Within MACE-MPA-0 (machine-learned potential), trigonal Al3InN4 [#156] (remark: doubtful: the cell and its end members may not have kept one structure) is found to have an energy of mixing from AlN and InN in the P63mc structure of 73.80 meV/atom. The Au(Pt) defect in orthorhombic PtPdSi2 [#26] (1 in 8) was studied in PBEsol, where its density of states within about 0.4 eV of the Fermi level equals 0.270 states/eV per atom. Within PBEsol, the (001) surface of AuCuAl2 [P21/m] (12.6 Å film) is found to have a mean distance to the nearest neighbour of 2.487 Å, a distance between the film's outermost nuclei of 11.73 Å and a shortest distance between two atoms of 2.404 Å. The (100) surface of tetragonal MnGaGe [#129] (7.9 Å film) was studied in PBE (remark: doubtful), where its spin polarisation near the Fermi level equals -12.03 %.